DFT results

With PET-MAD-S 1.6 (machine-learned potential), we obtain for Hf2MoN3 (P-3m1, trigonal) an elastic constant C44 of 173.9 GPa, a Poisson's ratio (Hill average) of 0.326, a longitudinal speed of sound in a polycrystal of 5.493 km/s, a transverse speed of sound in a polycrystal of 2.792 km/s and an elastic Debye temperature of 417.1 K.